Simulation summary

Within r2SCAN, Nb18Ga11Sb [C2, no. 5] is found to have a B0 of 177 GPa.

YInO3 [P6_3cm, no. 185] was studied in HSE06, where its computed minimum direct energy gap equals 3.87 eV.

CaHfRh4Si4 [P4/mmm, no. 123] was studied in r2SCAN, where its D_calc equals 7.83 g/cm3, its energy relative to competing phases equals 25 meV per atom, its crystal binding energy relative to isolated atoms equals 5.89 eV/atom and its D(EF) equals 0.21 per eV per atom.

the chalcopyrite-type BeSiP2 (110) surface was studied in the study of adsorption in HSE06 (starting from r²SCAN's structures), where its adsorption energy E_ads of CO calculated with the HSE06 hybrid functional equals -0.66 eV.

Within r2SCAN, the SrLaAuSi3 (110) surface [Fmmm, no. 69] is found to have a work function Φ of 3.45 eV.

the tetragonal V5Si3 (211) surface was studied in r2SCAN, where its specific surface energy equals 2.61 J m⁻².

LuTe3 [Cmcm, no. 63] was studied in r²SCAN+rVV10, where its D_calc equals 7.96 g/cm3, its crystal binding energy relative to isolated atoms equals 3.96 eV/atom and its D(EF) equals 0.20 per eV per atom.

Within r2SCAN, the LiMgPd2 (110) surface [Fm-3m, no. 225] is found to have a work function Φ of 3.88 eV.

Within the study of a defect (r²SCAN+rVV10, against HSE06's band edges), Mg in an interstitial position (Mg_i) in chalcopyrite CdSnSb2 is found to have a defect formation energy at mid-gap under the most favorable growth conditions of 0.95 eV and an interstitial formation energy at mid-gap (elemental reference) of 0.16 eV.

the CsHg(NO3)Cl2 (0001) surface [P6_3/mmc, no. 194] was studied in r²SCAN+rVV10, where its ionization potential (semilocal DFT) equals 6.11 eV and its semilocal EA equals 2.51 eV.

Within r2SCAN, Fe5Co3 [Im-3m] is found to have a B0 of 207 GPa.

the Cu2CdGeSe3S (11-2) surface [Cm, no. 8] was studied in r²SCAN+rVV10, where its specific surface energy equals 0.60 J m⁻².

Within r2SCAN, LaPd2Ga2 [P4/nmm, no. 129] is found to have a formation energy from the elements of -0.87 eV/atom.

UFeRh2 [Fm-3m, no. 225] was studied in r2SCAN, where its magnetic moment equals 0.37 μ_B/atom.

Within HSEsol, HgCd2Se2S [Cmc2_1, no. 36] is found to have a magnetic moment of 0.00 μ_B/atom.

Within r²SCANh, HgCd2O3 [R-3m] is found to have a formation energy from the elements of -0.96 eV/atom.